First-principles data

## Ru(10-10) with 4.4 F per nm² on its terrace, etch step *RuF4 + *F → RuF5(g) (the Ru is an adatom, and takes F from the terrace), 0.92 nm² cell
RPBE//r2SCAN+rVV10 results
remark: not checked against measurements; a structure isn't fully relaxed; its electronic state is in doubt; other bonds change too; r2SCAN+rVV10's magnetism here may be an artefact; the open-shell product is less sure
E_a,overall (largest rise from any state to a later one, incl. desorption): 3.56 eV

## SnF4(001), ligand transfer F* + Hhfac → hfac* + HF, which hands hfac to a top Sn atom (originally bonded to 6 F), 1.65 nm² cell
r2SCAN+rVV10 results
remark: this method missed its lab check on barriers; a higher saddle may lie on the way; a more strongly bound state lies off this path
E_a,overall (largest rise from any state to a later one, incl. desorption): 0.68 eV

## α-cristobalite SiO2(101) with 4.9 Si-CH3 per nm², etch step (*O)3Si(CH3) + HF(g) + H2O(g) → (*O)2SiF(CH3) + *OH + H2O(g) (HF breaking the Si-O back bond, with H2O as the proton's relay), 1.63 nm² cell
HSE06-D3(BJ)//r2SCAN+rVV10 with a CCSD(T) cluster correction results
remark: r2SCAN+rVV10 missed its lab check on barriers; a better way to the gas may need less
effective activation energy E_a,eff (largest rise from any state to any subsequent state, desorption included): 1.43 eV

## F-terminated m-HfO2(-111) (18.3 F nm⁻²), ligand transfer F* + CCl4 → Cl* + CFCl3, which hands Cl to a top Hf atom (originally bonded to 5 F and 3 O), 1.31 nm^2 surface supercell
RPBE//r2SCAN+rVV10 results
remark: r2SCAN+rVV10 missed its lab check on barriers; a lower path may exist; other bonds change too; the product has a lower form; the starting site has a lower form; the surface is metastable, as it has a lower form
E_a,overall (largest rise from any state to a later one, incl. desorption): 1.99 eV

## inward F transport at the δ-Ni2Si(100) surface terminated by Ni, cell axes with b < a < c, weakest-bound atom of 5.7 F/nm² adsorbed (3 per cell), the other adatoms kept on the surface, from the most stable surface site into the most stable site within the top 2.15 Å
r2SCAN+rVV10 on rescaled rev-vdW-DF2 geometries results
remark: not checked against measurements; the saddle leads to a state with another adatom moved
E_a (overall, without ZPE): 3.30 eV

## H-passivated Ge(110), reaction CH3(g) + H* → CH4(g) (abstraction by a radical) at a surface Ge atom, periodic surface cell, 1.36 nm²
HSE06-D3(BJ)//r2SCAN+rVV10 with a CCSD(T) cluster correction results
remark: r2SCAN+rVV10 missed its lab check on barriers; no saddle was found
E_a,overall incl. desorption (largest energy increase from any state to a later one): 0.11 eV

## outward migration of N at the Si-terminated (021) surface of C49-TiSi2, axes a < c < b, 1.2 N atoms/nm², from its most stable site up to 2.37 Å deep to that on the surface
r2SCAN+rVV10 on rescaled rev-vdW-DF2 geometries results
remark: not checked against measurements; the real surface would probably be partly covered by its own adatoms
E_a (overall, without ZPE): 0.95 eV

## outward hopping of H at the Sc termination of ScSi(010), lattice axes ordered c < a < b, the least strongly bound of 10.3 H/nm² adsorbed atoms (6 per cell), the others staying on the surface, from its preferred site 2.15 to 4.3 Å below the surface up to its preferred site in the top 2.15 Å
rev-vdW-DF2 results
remark: not checked against measurements
E_a (overall, without ZPE): 0.84 eV
zero-point energy correction to the barrier: 0.02 eV
ν_0(300 °C): 8.5e+12 s⁻¹

## β-Si3N4(0001) with 6.0 NH2 and 6.0 NH per nm², reaction N-Si(NCO)3* + NH3 → N-Si(NCO)2(NH2)* + HNCO (co-reactant's ligand exchange; following N-H* + Si(NCO)4 → N-Si(NCO)3* + HNCO; the grafted Si is bonded to one NH of the surface), 1.50 nm² cell
RPBE//r2SCAN+rVV10 results
remark: r2SCAN+rVV10 missed its lab check on barriers; a higher saddle may lie on the way; other bonds change too
overall ΔE‡ including the desorption step (greatest rise from any state to any that follows it): 0.83 eV

## mono-H-terminated Si(111), one H per top-layer Si, etch step (*Si)SiF3 + F(g) → *Si• + SiF4(g) (F• breaking the last Si-Si back bond), 1.15 nm^2 surface supercell
HSE06-D3(BJ)//r2SCAN+rVV10 results
remark: this method missed its lab check on barriers; its electronic state is in doubt; no saddle was found; semilocal DFT tends to lower or remove radicals' barriers
E_a,overall (largest rise from any state to a later one, incl. desorption): 0.27 eV

## B penetration into CoSi2(110) (Co/Si termination), θ_B = 1.2 atoms/nm², lowest surface minimum → lowest subsurface minimum ≤ 2.15 Å deep
r2SCAN+rVV10 on rescaled rev-vdW-DF2 geometries results
remark: not checked against measurements
E_a (overall, without ZPE): 0.56 eV

## clean InP(110) slab, etch step *PH2 + *PH → *P + PH3(g) (PH3 forming from PH2 and a neighbouring PH; once the site has reacted with 3 HBr), 1.47 nm^2 surface supercell
r2SCAN+rVV10 results
remark: not checked against measurements; a better way to the gas may need less; a higher saddle may lie on the way; other bonds change too; the initial surface may have a lower form; the reference surface relaxed to a lower form; the saddle covers only a later part of the step
E_a,overall (largest rise from any state to a later one, incl. desorption): 1.76 eV

## outward diffusion of O at the stepped Ir(211) surface, the most weakly bound atom of an adsorbed layer of 15.1 O atoms/nm² (11 per cell), with the others left on the surface, from its most stable site up to 2.15 Å deep to that on the surface
BEEF-vdW on rescaled rev-vdW-DF2 geometries results
remark: not checked against measurements
E_a (overall, without ZPE): 2.32 eV

## Cl-covered RuAl(110) (1.0 Cl/nm² on the terrace), etch step *RuCl2 + *Cl → RuCl3(g) (the Ru is an adatom, and takes Cl from the terrace), 1.00 nm^2 surface supercell
RPBE//r2SCAN+rVV10 results
remark: not checked against measurements; its electronic state is in doubt; r2SCAN+rVV10's magnetism here may be an artefact; the open-shell product is less sure
E_a,overall (largest rise from any state to a later one, incl. desorption): 3.66 eV

## inward diffusion of Cl at the Al-terminated Al3Ti(110) surface, 1.4 Cl atoms/nm², from its most stable site on the surface to that 2.15 to 5 Å deep
RPBE on rescaled rev-vdW-DF2 geometries results
remark: not checked against measurements; the saddle leads to a state with a displaced host atom
E_a (overall, without ZPE): 5.80 eV

## (-111) facet of HfF4, ligand transfer F* + Hhfac → hfac* + HF, which hands hfac to a top Hf atom (originally bonded to 6 F), 1.78 nm^2 surface supercell
ωB97M-V//r2SCAN+rVV10 results
remark: r2SCAN+rVV10 missed its lab check on barriers; a more strongly bound state lies off this path
E_a,overall (largest rise from any state to a later one, incl. desorption): 0.79 eV

## AlN(10-10), with one NH2 on each top Al and one H on each top N, reaction N-H* + N-Al(NH2)2* → (N)2Al(NH2)* + NH3 (condensation; following N-H* + AlMe3 → N-AlMe2* + CH4 and then N-AlMe2* + NH3 → N-AlMe(NH2)* + CH4 and then N-AlMe(NH2)* + NH3 → N-Al(NH2)2* + CH4; the grafted Al is bonded to one N and one NH2 of the surface), 0.93 nm² cell
rev-vdW-DF2//r2SCAN+rVV10 results
remark: not checked against measurements; may be largely strain; the path ends above the lowest product, and the step's own rise may be far lower
overall ΔE‡ including the desorption step (greatest rise from any state to any that follows it): 2.47 eV

## Si0.5Ge0.5(100)-(2×1), with one F on each dimer atom, etch step (*Ge)GeF3 + F(g) → *Ge• + GeF4(g) (F• breaking the last Ge-Ge back bond; once the site has reacted with 2 F2), 1.22 nm² cell
rev-vdW-DF2//r2SCAN+rVV10 results
remark: r2SCAN+rVV10 missed its lab check on barriers; no saddle was found; one random arrangement of the alloy; other bonds change too; semilocal DFT tends to lower or remove radicals' barriers
E_a,overall (largest rise from any state to a later one, incl. desorption): 0.44 eV

## P penetration into IrAl(110) (Al/Ir termination), P coverage 2.0 nm⁻², inward, lowest-energy surface site → lowest-energy site at 2.15–4.3 Å depth
r2SCAN+rVV10 on rescaled rev-vdW-DF2 geometries results
remark: not checked against measurements; a whole plane shifted sideways, so it may depend on the slab's size; a lower route may have been missed; the saddle leads to a state with a displaced host atom
E_a (overall, without ZPE): 6.77 eV

## inward diffusion of O at the Pt(111) surface, the most weakly bound atom of an adsorbed layer of 14.8 O atoms/nm² (7 per cell), with the others left on the surface, from its most stable site up to 2.15 Å deep to that 2.15 to 4.3 Å deep
r2SCAN+rVV10 on rescaled rev-vdW-DF2 geometries results
remark: not checked against measurements; a host atom moved far off its site; metastable, as a structure with a displaced host atom lies lower; the saddle leads to a state with a displaced host atom
E_a (overall, without ZPE): 1.92 eV

## hydroxylated m-ZrO2(001) with 7.5 bridging OH per nm², etch step *Zr + *OH + HF(g) + NH3(g) → *Zr-F + H2O(g) + NH3(g) (HF turning OH into H2O, with NH3 as the proton's relay), supercell cross-section 1.07 nm²
HSE06-D3(BJ)//r2SCAN+rVV10 results
remark: not checked against measurements; a better way to the gas may need less; a higher saddle may lie on the way; a lower path may exist; the saddle covers only a later part of the step
effective activation energy E_a,eff (largest rise from any state to any subsequent state, desorption included): 2.23 eV

## inward diffusion of H at the Pd(111) surface, the most weakly bound atom of an adsorbed layer of 10.1 H atoms/nm² (6 per cell), with the others left on the surface, from its most stable site on the surface to that up to 2.15 Å deep
RPBE on rescaled rev-vdW-DF2 geometries results
remark: not checked against measurements
E_a (overall, without ZPE): 0.35 eV

## a-Ta2O5 surface with OH coverage of 4.7 nm⁻², etch step *Ta + *OH + HCl(g) + H2O(g) → *Ta-Cl + H2O(g) + H2O(g) (HCl turning OH into H2O, with H2O as the proton's relay), one Ta whose initial Ta–O distances are 1.90, 1.90, 1.90, 2.04, 2.09, 2.10 Å, in a 1.27 nm² cell
r2SCAN+rVV10 results
remark: not checked against measurements; a better way to the gas may need less; a higher saddle may lie on the way; one patch of a glass that a learned potential made; the saddle covers only a later part of the step; the surface is metastable, as it has a lower form
effective activation energy E_a,eff (largest rise from any state to any subsequent state, desorption included): 2.00 eV

## inward diffusion of F at the Si-terminated NiSi2(111) surface, the most weakly bound atom of an adsorbed layer of 5.9 F atoms/nm² (3 per cell), with the others left on the surface, from its most stable site on the surface to that up to 2.58 Å deep
BEEF-vdW on rescaled rev-vdW-DF2 geometries results
remark: not checked against measurements; a whole plane shifted sideways, so it may depend on the slab's size; the saddle leads to a state with another adatom moved
E_a (overall, without ZPE): 4.03 eV

## H-terminated 4H-SiC(0001) (one H per surface Si atom), etch step (*C)3Si• + ClF3(g) → (*C)3SiF + ClF2(g) (the dangling bond taking F from ClF3), supercell cross-section 0.98 nm²
HSE06-D3(BJ)//r2SCAN+rVV10 results
remark: this method missed its lab check on barriers; a state is metallic, and so sensitive to the k-mesh; a structure isn't fully relaxed; its electronic state is in doubt; no saddle was found; on the hexagonally stacked one of this polytype's two terraces; semilocal DFT tends to lower or remove radicals' barriers
effective activation energy E_a,eff (largest rise from any state to any subsequent state, desorption included): 0.08 eV

## B diffusing outward at the Ni(100) surface in the ferromagnetic state, boron at 1.8 atoms/nm², resurfacing from the most favorable site at most 2.15 Å deep to the most favorable surface site
r2SCAN+rVV10 on rescaled rev-vdW-DF2 geometries results
remark: not checked against measurements; a host atom moved far off its site
E_a (overall, without ZPE): 0.66 eV

## B penetration into CoAl(110) (Al/Co termination), θ_B = 1.5 atoms/nm², lowest surface minimum → lowest subsurface minimum ≤ 2.15 Å deep
BEEF-vdW on rescaled rev-vdW-DF2 geometries results
remark: not checked against measurements
E_a (overall, without ZPE): 1.55 eV

## (110) facet of ZnF2, ligand transfer F* + Hacac → acac* + HF, which hands acac to a top Zn atom (originally bonded to 5 F), 1.65 nm^2 surface supercell
HSE06-D3(BJ)//r2SCAN+rVV10 results
remark: r2SCAN+rVV10 missed its lab check on barriers; a lower path may exist; the product has a lower form
E_a,overall (largest rise from any state to a later one, incl. desorption): 1.70 eV

## (100) face of β-ZrF4, ligand transfer F* + Al(CH3)3 → CH3* + AlF(CH3)2, which hands CH3 to a top Zr atom (originally bonded to 6 F; already with 1 CH3 in place of as many F), 1.54 nm^2 surface supercell
rev-vdW-DF2//r2SCAN+rVV10 results
remark: r2SCAN+rVV10 missed its lab check on barriers; a lower path may exist; a more strongly bound state lies off this path; the product has a lower form
E_a,overall (largest rise from any state to a later one, incl. desorption): 1.68 eV

## outward diffusion of H at the Mo(100) surface, 1.3 H atoms/nm², from its most stable site up to 2.15 Å deep to that on the surface
BEEF-vdW on rescaled rev-vdW-DF2 geometries results
remark: the same calculation in rev-vdW-DF2 missed its lab check
E_a (overall, without ZPE): 0.12 eV

## MgF2(110), ligand transfer F* + BCl3 → Cl* + BFCl2, which hands Cl to a top Mg atom (originally bonded to 5 F; already with 1 Cl in place of as many F), 1.58 nm² cell
r2SCAN+rVV10 results
remark: this method missed its lab check on barriers; a lower path may exist; the product has a lower form
E_a,overall (largest rise from any state to a later one, incl. desorption): 1.54 eV

## hydroxyl-terminated β-Ga2O3(010), 5.8 terminal OH and 5.8 bridging OH per nm², reaction O-H* + Zr(NMe2)4 → O-Zr(NMe2)3* + HNMe2 (first ligand exchange), periodic surface cell, 1.37 nm²
rev-vdW-DF2//r2SCAN+rVV10 results
remark: r2SCAN+rVV10 missed its lab check on barriers; a barrierless path may exist; a surface atom is also pulled from its site; other bonds change too; the path ends above the lowest product, and the step's own rise may be far lower
E_a,overall incl. desorption (largest energy increase from any state to a later one): 0.84 eV